First-principles data

h-boron nitride [No. 194], Si_B defect, at the measured lattice, charge 0, spin 1/2, about C3v symmetry, nucleus: B with 3 N at 1.45 Å, 4.05 Å from the atom with the most spin, mean of 3 alike by r2SCAN on HSE06 geometries => ¹¹B quadrupolar coupling constant CQ 3.75 MHz, ∫(ρ↑ − ρ↓) dV over the atom's Voronoi cell 0.001 electrons